DFT results

We ran SOGGA on a V11Cr(010) slab (Cmmm) (t_film = 12.5 Å) (remark: doubtful: it includes the strain energy of another functional's geometry) and found that its surface energy per unit area is 2.84 J/m².
We ran DFT (r2SCAN) on a bismuth substitutional on cadmium (Bi_Cd) in B1 CdO (1 of 16 replaced) (remark: doubtful) and found that its substitution energy E_sub is 1.10 eV.
When an YNbSi(100) slab (P4/nmm) (t_film = 7.9 Å) is calculated with r²SCAN+D3(BJ), the WF is 3.66 eV.
When Mg4Se2IBr3 (Cm) is calculated with rVV10, the directionally averaged hole effective mass (harmonic mean) is 0.587 m0, the GH is 14.64 GPa, the E_Hill is 37.34 GPa, the ω_max(Γ) of the simulation cell is 314.1 cm^-1, the E_mix (ref. Mg2SeI2 and Mg2SeBr2, both P-3m1) is 3.071 meV atom⁻¹ and the Poisson's ratio (Voigt–Reuss–Hill average) is 0.275.
We ran DFT-PBEsol on a calcium substitutional on magnesium (Ca_Mg) in Mg2Si (Fm-3m) (1 of 16 replaced) and found that its substitution energy E_sub is -0.28 eV.
When Pt2Al (I4/mmm) is calculated with DFT (r2SCAN), the lattice parameter a is 2.849 Å and the unit-cell parameter c is 10.78 Å.
When Ti3V2C5 (C2/m) is calculated with r²SCAN+rVV10, the volume is 9.6 Å³/atom.
We ran r²SCAN+rVV10 on a neutral zinc vacancy (V_Zn) (9-fold site) in Sr3Zn8Ga3 (P-1) (relative to the pure elements, supercell of 28 atoms) (remark: doubtful: a label or description may not fit the structure that was computed) and found that its formation energy is 0.60 eV.
When a neutral hafnium vacancy (V_Hf) (next to 8 Cu) in Hf3RuCu2 (P4/mmm) (24-atom supercell) is calculated with SG4, the average DOS within approximately ±0.4 eV of the Fermi level is 0.765 states/eV per atom.
When SrCaMg2Hg4Al4 (C2/m) is calculated with PET-MAD-S 1.6 (machine-learned potential), the isotropic aggregate VS is 1.921 km/s and the elastic Debye temperature θD is 227.1 K.
When Ag4CdHgSi2Se2Te6 (Cm) is calculated with MACE-MPA-0+D3(BJ) (machine-learned potential), the isotropic aggregate VS is 1.290 km/s and the elastic Debye temperature θD is 140.5 K.
When a neutral Se vacancy in Hf4AlC2Se (P-6m2) (32-atom cell) is calculated with DFT (r2SCAN), the mean outward relaxation of the nearest neighbours around the defect is -0.022 Å and the largest displacement magnitude among host-lattice atoms is 0.044 Å.